{"compound": "Mg3 S2 Se1", "space_group": "P-3m1, #164", "method": "HSE06@PBE", "calculated Eg^dir [eV]": 4.133}
{"compound": "Al2 H8 Mg1", "system": "nanosheet, in-plane εxx = εyy = +0.5%", "method": "DFT (PBEsol)", "EA [eV]": 3.29}
{"compound": "Al7 As5 P2", "space_group": "R3m, #160", "method": "HSE06 hybrid DFT", "calculated bandgap energy [eV]": 2.04}
{"compound": "B2 Cr1 Ni1 Pd2", "space_group": "C222, #21", "method": "DFT (PBE)", "volume [A^3/atom]": 11.8}